Computed values

DFT-r2SCAN gives Ge at the [001] Σ13 (510) symmetric tilt grain boundary in bcc Mo (one solute atom per 0.76 nm²) (remark: only its sign was checked against measurements) a change in Griffith work of interfacial separation per solute atom (Rice-Wang, negative if embrittling), solute kept at the site where cleavage finds it of -1.24 eV and a change in work of separation per unit area (solute left in its as-cleaved position) of -0.26 J/m².